r2SCAN-D4//ωB97X-D3(BJ) gives the gas-phase dissociative electron attachment e⁻ + C2H → C2 + H⁻ (parent molecule: ethynyl radical) (remark: not checked against measurements) a thermochemical reaction threshold ΔE(0 K) of 4.24 eV.
PBE0-D3(BJ)//ωB97X-D3(BJ) predicts that the gas-phase dissociative ionization e⁻ + Ru(allyl)Br(CO) → Ru(allyl)(CO)⁺ + Br + 2 e⁻ (remark: not checked against measurements) has a thermochemical reaction threshold ΔE(0 K) of 10.49 eV.
CCSD(T)//ωB97X-D3(BJ) predicts that the gas-phase dissociative electron attachment e⁻ + TeBr(NH2) → Te(NH2)⁻ + Br (remark: not checked against measurements) has a thermochemical reaction threshold ΔE(0 K) of 0.64 eV.
r2SCAN-D4//ωB97X-D3(BJ) gives the gas-phase dissociative electron attachment e⁻ + 1-C4H8 → CH2CHCH2CH2⁻ + H (parent molecule: 1-butene) (remark: not checked against measurements) a thermochemical reaction threshold ΔE(0 K) of 4.10 eV.
r2SCAN-D4//ωB97X-D3(BJ) gives the dissociative attachment process e + ZrCl3(O2CH) → Cl + ZrCl2(O2CH)⁻ in the gas phase (remark: not checked against measurements; a ground state's spin is unsure) a thermochemical reaction threshold ΔE(0 K) of 3.69 eV.
PBE0-D3(BJ)//ωB97X-D3(BJ) gives the dipolar dissociation (DD) channel e⁻ + TaHCl4 → H⁻ + [TaCl4]⁺ + e⁻ (gas phase) (remark: not checked against measurements) a thermochemical reaction threshold ΔE(0 K) of 8.94 eV.
ωB97M-V//ωB97X-D3(BJ) gives the EI fragmentation BiH + e⁻ → H⁺ + Bi + 2e⁻ in the gas phase (remark: not checked against measurements) a thermochemical reaction threshold ΔE(0 K) of 15.69 eV.
B2GP-PLYP-D3(BJ)//ωB97X-D3(BJ) predicts that the gas-phase dissociative electron attachment e⁻ + MoO2Cl2(NHMe2) → MoO2Cl(NHMe2) + Cl⁻ (remark: not checked against measurements) has a thermochemical reaction threshold ΔE(0 K) of 0.07 eV.
r2SCAN-D4//ωB97X-D3(BJ) gives the gas-phase dissociative ionization e⁻ + SnMe3(acac) → SnMe3⁺ + acac + 2 e⁻ (acac: acetylacetonato) (remark: not checked against measurements) a thermochemical reaction threshold ΔE(0 K) of 9.56 eV.
ωB97M-V//ωB97X-D3(BJ) gives the gas-phase dissociative electron attachment e⁻ + PGMEA → CH3CHOC(O)CH3⁻ + CH2OMe (parent molecule: 1-methoxy-2-propyl acetate) (remark: not checked against measurements) a thermochemical reaction threshold ΔE(0 K) of 3.15 eV.
CCSD(T)//ωB97X-D3(BJ) gives the reaction SbH2I(g) + e⁻ → SbHI⁺(g) + H(g) + 2e⁻ (remark: not checked against measurements) a thermochemical reaction threshold ΔE(0 K) of 10.70 eV.
PBE0-D3(BJ)//ωB97X-D3(BJ) gives the gas-phase dissociative electron attachment e⁻ + WOCl4(OMe2) → WOCl3(OMe2) + Cl⁻ (remark: not checked against measurements) a thermochemical reaction threshold ΔE(0 K) of -0.89 eV.
r2SCAN-D4//ωB97X-D3(BJ) predicts that the gas-phase dissociative ionization e⁻ + TaCl4Br → TaCl4 + Br⁺ + 2 e⁻ (remark: not checked against measurements) has a thermochemical reaction threshold ΔE(0 K) of 14.92 eV.
r2SCAN-D4//ωB97X-D3(BJ) gives the gas-phase dissociative electron attachment e⁻ + Mg(OH)(OiPr) → Mg(OH) + OiPr⁻ (remark: not checked against measurements) a thermochemical reaction threshold ΔE(0 K) of 2.17 eV.
PBE0-D3(BJ)//ωB97X-D3(BJ) predicts that the dissociative attachment process e + TeHI → I⁻ + TeH in the gas phase (remark: not checked against measurements) has a thermochemical reaction threshold ΔE(0 K) of -1.32 eV.
ωB97M-V//ωB97X-D3(BJ) gives the gas-phase ion-pair formation e⁻ + ZnCl(NEt2) → ZnCl⁻ + NEt2⁺ (rearranged) + e⁻ (remark: not checked against measurements) a thermochemical reaction threshold ΔE(0 K) of 5.90 eV.